According to r2SCAN + one-dimensional multiphonon theory with HSE06 coupling, Zn-site Pt in zinc(II) oxide (total magnetization (μB): 1 for q = +1, 0 for q = 0) (remark: the spin is unsure; such values missed their lab check badly, and real capture can be far faster) has a σ_n (direct multiphonon, 300 K, q = +1) of 4.6e-15 cm². According to r2SCAN + one-dimensional multiphonon theory with HSE06 coupling, Si-site B adjacent to N-site C in β-trisilicon tetranitride (3-coordinate N site, mean N–Si bond length 1.74 Å, spin-only moments 1 μB (charge -1) and 0 μB (charge -2), charge -1 in a higher-lying local minimum) (remark: the pair isn't bound at some charges; other routes probably dominate; such values missed their lab check badly, and real capture can be far faster) has a σ_n (direct multiphonon, 300 K, q = -1) of 2.4e-24 cm². According to DD-r2SCAN + one-dimensional multiphonon theory with HSE06 coupling, Nb on In's site in zinc-blende InP in F-43m (net spin 0 μB at charge +2 and 1 μB at charge +1) (remark: other routes probably dominate; such values missed their lab check badly, and real capture can be far faster) has a σ_p (direct multiphonon, 300 K, q = +1) of 4.1e-20 cm². According to HSE06 + one-dimensional multiphonon theory, Ga-site Si adjacent to an In vacancy in indium gallium zinc oxide in P2/m, #10 (ordered cations, on the In site with 6 O neighbours (mean 2.19 Å), spin 1 μB at q = +1 and 2 μB at q = 0, metastable configuration at q = +1 and 0) (remark: the same atoms are lower as another defect; may be a broken-symmetry spin state; one charge is never the lowest (negative U); depends on the cell's size; from an extrapolated curve; such values missed their lab check badly, and real capture can be far faster) has a σ_p (direct multiphonon, 300 K, q = 0) of 1e-16 cm², a σ_p (direct multiphonon, 150 K, q = 0) of 1.5e-17 cm², a σ_p (direct multiphonon, 450 K, q = 0) of 2.5e-16 cm², a direct multiphonon rate coefficient for hole capture at T = 300 K into the defect with initial charge q = 0 of 8.4e-10 cm³/s and an apparent activation energy E_σ for hole capture at charge 0, from the cross-section near 300 K of 0.06 eV.